Calculations on GeS2 (space group I-42d, #122) with HSE06 yield a me* of 0.74 m₀. Calculations on CdGeO3 perovskite (space group Pnma) with DSH yield a calculated lowest direct band-gap energy E_dir of 3.620 eV. With PBEsol, we obtain for MgBaO2 (space group P4/nmm, #129) (remark: doubtful) a hole effective mass mh* harmonically averaged over directions of 1.460 m₀. With HSE06+D3, we obtain for HfClI3 (space group P63mc) (remark: doubtful: two programs disagree under rev-vdW-DF2) a volume of 49.3 Å³/atom. Calculations on B4N2PAs (space group P3m1, #156) with RPA@r²SCAN yield an E_f of -0.09 eV atom⁻¹. Calculations on MnFe3S4 (space group P-42m) (on the lattice of MnFe3Se4) with PBEsol yield a N(E) within ~0.2 eV of EF of 0.895 states/eV per atom, a degree of spin polarisation around EF of -49.17 % and a largest on-site spin moment of 2.139 Bohr magnetons. With r²SCAN+SOC, we obtain for MoNbS4 (space group Pmmn) (on the lattice of MoReS4) a calculated Eg of 0.00 eV. With PBEsol, we obtain for PbIr7 (space group Fm-3m, #225) a Voigt–Reuss–Hill shear modulus of 173.6 GPa, a Hill Young's modulus EH of 442.0 GPa, an elastic stiffness c11 of 500.0 GPa, an elastic stiffness c12 of 236.3 GPa, an elastic stiffness c44 of 208.8 GPa and a ν_VRH of 0.273.